4H-SiC, vacant silicon site complexed with a sulfur atom occupying a carbon lattice site, hk configuration, C(h) and Si(k) sites, total magnetic moment 1 μ_B for q = -1 and 0 μ_B for q = -2 by HSE06 + one-dimensional multiphonon theory (remark: the carrier changes its orbital on the way; from an extrapolated curve; other routes probably dominate; such values missed their lab check badly, and real capture can be far faster) → hole capture cross section by direct multiphonon emission at 300 K for the defect in charge state -2 7.1e-24 cm², hole capture cross section by direct multiphonon emission at 150 K for the defect in charge state -2 6.5e-24 cm², hole capture cross section by direct multiphonon emission at 450 K for the defect in charge state -2 2e-23 cm², hole trapping coefficient at 300 K via direct multiphonon emission, trap charge state -2 prior to capture 6.5e-17 cm³/s, activation energy of the hole capture cross section near 300 K for charge state -2 0.04 eV
β-Si$_{3}$N$_{4}$, silicon-on-nitrogen antisite defect complexed with a boron atom occupying a silicon lattice site, N sublattice position coordinated by 3 Si atoms, mean separation 1.73 Å, total spin magnetization 0 μB (charge state 0), 1 μB (charge state -1) by DD-r²SCAN + one-dimensional multiphonon theory with HSE06 coupling (remark: the same atoms are lower as another defect; one charge is never the lowest (negative U); from an extrapolated curve; such values missed their lab check badly, and real capture can be far faster) → direct multiphonon electron capture cross-section at 300 K, charge state 0 3.2e-15 cm²